rev-vdW-DF2 with HSE06 band edges gives Cd_Si in disilicon dinitride oxide [Cmc21, #36] (with the pure elements as reservoirs) (remark: not converged with the cell's size; not checked against measurements) a formation energy with Fermi level in mid gap of 5.99 eV and a most stable charge with Fermi level in mid gap of -2 e. HSE gives Ti on Y's site in cubic Y2O3 [Ia-3] (on the 8a site with 6 O neighbours at a mean 2.28 Å, with the pure elements as reservoirs) (remark: a hybrid suits this metal reservoir poorly; not checked against measurements) a formation energy with Fermi level in mid gap of 1.29 eV, a most stable charge with Fermi level in mid gap of 1 e, a formation energy with Fermi level at valence band top (charge +1) of -1.53 eV, a formation energy with Fermi level at valence band top (charge 0) of 2.12 eV and a formation energy with Fermi level at valence band top (charge -1) of 7.36 eV. r2SCAN with HSE06 band edges predicts that Fe_i in gallium(III) phosphide (with the pure elements as reservoirs) (remark: a lower state may be missing; not checked against measurements) has a formation energy with Fermi level in mid gap of 2.50 eV and a most stable charge with Fermi level in mid gap of 1 e. HSE gives Ru_i in dicopper oxide [Pn-3m, #224] (with the pure elements as reservoirs) (remark: a lower state may be missing; the guest may have taken a host atom's site; a hybrid suits this metal reservoir poorly; not checked against measurements) a formation energy with Fermi level in mid gap of 4.06 eV, a most stable charge with Fermi level in mid gap of 0.00 e, a formation energy with Fermi level at valence band top (charge +1) of 3.06 eV and a formation energy with Fermi level at valence band top (charge 0) of 4.06 eV. r2SCAN with HSE06 band edges predicts that K_i in 4H-carborundum (with the pure elements as reservoirs) (remark: a lower state may be missing; not checked against measurements) has a formation energy with Fermi level in mid gap of 12.17 eV and a most stable charge with Fermi level in mid gap of 1 e. HSE predicts that Y_In in indium(III) antimonide (with the pure elements as reservoirs) (remark: an unsure finite-size correction; a hybrid suits this metal reservoir poorly; not checked against measurements) has a formation energy with Fermi level in mid gap of -0.66 eV, a most stable charge with Fermi level in mid gap of 0.00 e and a formation energy with Fermi level at valence band top (charge 0) of -0.66 eV. rev-vdW-DF2 with HSE06 band edges gives Ru_i in zinc-blende GeSi (with the pure elements as reservoirs) (remark: a lower state may be missing; not checked against measurements) a formation energy with Fermi level in mid gap of 2.23 eV and a most stable charge with Fermi level in mid gap of 0.00 e. rev-vdW-DF2 with HSE06 band edges predicts that K_i in diamond (carbon) (with the pure elements as reservoirs) (remark: a lower state may be missing; not converged with the cell's size; not checked against measurements) has a formation energy with Fermi level in mid gap of 27.17 eV and a most stable charge with Fermi level in mid gap of 0.00 e. HSE predicts that Sc_Hf in 1T-hafnium disulphide (with the pure elements as reservoirs) (remark: a hybrid suits this metal reservoir poorly; not checked against measurements) has a formation energy with Fermi level in mid gap of 0.05 eV, a most stable charge with Fermi level in mid gap of -1 e and a formation energy with Fermi level at valence band top (charge -1) of 0.97 eV. HSE predicts that O_P in B3 aluminium phosphide (with the pure elements as reservoirs) (remark: not checked against measurements) has a formation energy with Fermi level in mid gap of -1.49 eV, a most stable charge with Fermi level in mid gap of 1 e, a formation energy with Fermi level at valence band top (charge +1) of -2.63 eV, a formation energy with Fermi level at valence band top (charge 0) of -0.88 eV and a formation energy with Fermi level at valence band top (charge -1) of 1.13 eV. rev-vdW-DF2 with HSE06 band edges predicts that interstitial K in alpha-Ga2O3 [R-3c] (with the pure elements as reservoirs) (remark: a lower state may be missing; not checked against measurements) has a formation energy with Fermi level in mid gap of 4.80 eV and a most stable charge with Fermi level in mid gap of 1 e. r2SCAN+rVV10 with HSE06 band edges predicts that Mo_i in trigonal tellurium (with the pure elements as reservoirs) (remark: an unsure finite-size correction; a lower state may be missing; not checked against measurements) has a formation energy with Fermi level in mid gap of 1.83 eV and a most stable charge with Fermi level in mid gap of 1 e. rev-vdW-DF2 with HSE06 band edges gives Mg_Ga in CuAu-I AlGaAs2 (an ordered alloy, with the pure elements as reservoirs) (remark: not checked against measurements) a formation energy with Fermi level in mid gap of -0.08 eV and a most stable charge with Fermi level in mid gap of -1 e. HSE gives Al on Hf's site in HfO2 [Pca21] (with the pure elements as reservoirs) (remark: a hybrid suits this metal reservoir poorly; not checked against measurements) a formation energy with Fermi level in mid gap of 3.36 eV, a most stable charge with Fermi level in mid gap of -1 e, a formation energy with Fermi level at valence band top (charge +1) of 3.83 eV and a formation energy with Fermi level at valence band top (charge -1) of 6.40 eV. r2SCAN with HSE06 band edges gives Er on Ge's site in diamond-cubic Ge [Fd-3m] (with the pure elements as reservoirs) (remark: an unsure finite-size correction; the guest's 4f shell is frozen; not checked against measurements) a formation energy with Fermi level in mid gap of 1.29 eV and a most stable charge with Fermi level in mid gap of -1 e. rev-vdW-DF2 with HSE06 band edges predicts that As_i in cubic calcium difluoride (with the pure elements as reservoirs) (remark: a lower state may be missing; not checked against measurements) has a formation energy with Fermi level in mid gap of 5.64 eV and a most stable charge with Fermi level in mid gap of 1 e. HSE predicts that N_O in tetragonal lead titanium oxide [P4mm, #99] (on the 2c site with 2 Ti neighbours at a mean 1.97 Å, with the pure elements as reservoirs) (remark: not checked against measurements) has a formation energy with Fermi level in mid gap of 4.07 eV, a most stable charge with Fermi level in mid gap of -1 e, a formation energy with Fermi level at valence band top (charge +3) of 2.84 eV, a formation energy with Fermi level at valence band top (charge +2) of 3.23 eV and a formation energy with Fermi level at valence band top (charge -1) of 5.64 eV. rev-vdW-DF2 with HSE06 band edges predicts that Si_O in hafnium zirconate [Cmmm, #65] (on the 4g site with 1 Hf + 2 Zr neighbours at a mean 2.10 Å, with the pure elements as reservoirs) (remark: an unsure finite-size correction; not checked against measurements) has a formation energy with Fermi level in mid gap of 4.47 eV and a most stable charge with Fermi level in mid gap of 6 e. r2SCAN+rVV10 with HSE06 band edges gives interstitial Al in zinc-blende GaSb [F-43m] (with the pure elements as reservoirs) (remark: an unsure finite-size correction; a lower state may be missing; not checked against measurements) a formation energy with Fermi level in mid gap of 2.26 eV and a most stable charge with Fermi level in mid gap of 1 e. rev-vdW-DF2 with HSE06 band edges predicts that vanadium (V, which isn't a vacancy) on In's site in ZnInGaO4 [R3m] (with the pure elements as reservoirs) (remark: not checked against measurements) has a formation energy with Fermi level in mid gap of -2.55 eV and a most stable charge with Fermi level in mid gap of 2 e. r2SCAN with HSE06 band edges predicts that Na_Al in Al3YN4 [Cm, #8] (an ordered alloy, on the 2a site with 4 N neighbours at a mean 1.95 Å, with the pure elements as reservoirs) (remark: not converged with the cell's size; not checked against measurements) has a formation energy with Fermi level in mid gap of 4.54 eV and a most stable charge with Fermi level in mid gap of -2 e. HSE predicts that W_i in c-boron nitride (with the pure elements as reservoirs) (remark: a lower state may be missing; not converged with the cell's size; a hybrid suits this metal reservoir poorly; not checked against measurements) has a formation energy with Fermi level in mid gap of 19.22 eV, a most stable charge with Fermi level in mid gap of 0.00 e, a formation energy with Fermi level at valence band top (charge +2) of 14.91 eV, a formation energy with Fermi level at valence band top (charge +1) of 16.80 eV, a formation energy with Fermi level at valence band top (charge 0) of 19.22 eV and a formation energy with Fermi level at valence band top (charge -2) of 30.10 eV. r2SCAN with HSE06 band edges predicts that Ni_Ba in tetragonal perovskite barium titanium oxide (with the pure elements as reservoirs) (remark: the perfect host is probably unstable at 0 K; not checked against measurements) has a formation energy with Fermi level in mid gap of 6.09 eV and a most stable charge with Fermi level in mid gap of 0.00 e. r2SCAN with HSE06 band edges predicts that Sb on Zr's site in monoclinic ZrO2 [P21/c] (with the pure elements as reservoirs) (remark: not checked against measurements) has a formation energy with Fermi level in mid gap of 7.27 eV and a most stable charge with Fermi level in mid gap of 1 e.